DFT results

A sulfur dopant on a fluorine site in cubic CaF2 (calcium difluoride) [Fm-3m] was studied in r2SCAN with HSE06 band edges (remark: a further charge may be stable; this method missed its lab check), where its lowest thermodynamically stable charge state equals -1 e. Within HSE06, a strontium dopant on a germanium site in zinc-blende GeSi (remark: a further charge may be stable; a charge may not be stable) is found to have a lowest thermodynamically stable charge state of -2 e.